compound; functional; mean atomic volume [A^3/atom]
Heusler NbRu2Ga; r2SCAN+SOC; 14.6